Compound, Symmetry, Case, Functional, Remark, ΔE_f [eV/atom]
C2VZr, "P4/mmm, no. 123", -, DFT-PBE, -, -0.5
ordered InSe0.5S0.5, -, freestanding sheet, PBE+D3(BJ), doubtful: it includes the strain energy of another functional's geometry, -0.5